First-principles data

A metal with a share of the trapped electrons at an O vacancy (charge 0) in amorphous mixed oxide of indium, gallium and zinc in the atomic proportions 4:2:3 was studied in HSE06 ΔSCF on r2SCAN geometries (remark: not checked against measurements; a learned potential made the glass; some sites may ionize in a larger cell), where its Ga 2p binding energy minus its mean value in the defect-free film (averaged over 9 Ga sites) equals -0.33 eV, its minimum Ga 2p core-level binding-energy shift over 9 Ga sites (relative to the Ga mean in the defect-free film) equals -0.65 eV, its Ga 2p core-level binding energy shift relative to the Ga average in the defect-free film (maximum over 9 sites where the atom is Ga) equals -0.03 eV and its 1σ of the Ga 2p CLS (N = 9 sites with Ga as that atom) equals 0.22 eV.

A Ga atom (neighbours O at 1.87, 1.88, 2.02, 2.03 and 2.09 Å; nearest metal In at 3.03 Å; 2.71 Å from the defect) at interstitial H (charge +1; as a hydroxyl; nearest metals In at 2.5 Å, In at 2.7 Å, In at 2.7 Å, Ga at 2.7 Å and Ga at 2.8 Å) in amorphous InGaZnO4 (a-InGaZnO4) was studied in HSE06 ΔSCF on r2SCAN geometries (remark: not checked against measurements; a learned potential made the glass; without the cell's charged background, about 0.2 eV higher per unit of positive charge), where its ΔEB(Ga 2p) with respect to the pristine-film Ga average equals 0.51 eV.

Au on the Ga site (Au_Ga) in monoclinic gallium oxide (charge +2, on the Ga site with 6 O at 1.94 to 2.07 Å, atom: Ga with 6 O at 1.90 to 2.17 Å, 3.2 Å from the defect) was studied in r2SCAN ΔSCF (remark: such values missed their lab check, which had only other elements), where its Ga 2p BE shift referenced to the same crystallographic site in the pristine host equals 0.82 eV, its Ga 2p core-level binding energy shift relative to the average over Ga sites in the perfect crystal equals 0.77 eV, its Ga 2p BE shift due to initial-state effects, relative to the same lattice site in the pristine bulk equals 0.88 eV and its final-state relaxation contribution to the Ga 2p BE shift from the perfect-lattice value at the same site equals -0.06 eV.

A Ga atom (neighbours O at 1.81, 1.83 and 1.88 Å; H at 1.56 Å; nearest metal Ga at 3.02 Å; 1.56 Å from the defect) at an O vacancy holding one H (charge +1; as H on metal; the missing O was bonded to 2 Ga and 1 Zn; nearest metals Ga at 1.7 Å, Zn at 1.9 Å, Ga at 2.1 Å, Ga at 2.9 Å and In at 3.5 Å) in amorphous mixed oxide of indium, gallium and zinc in the atomic proportions 1:3:2 was studied in LAK ΔSCF on r2SCAN geometries (remark: not checked against measurements; a learned potential made the glass; without the cell's charged background, about 0.2 eV higher per unit of positive charge), where its ΔEB(Ga 2p) with respect to the pristine-film Ga average equals -0.01 eV.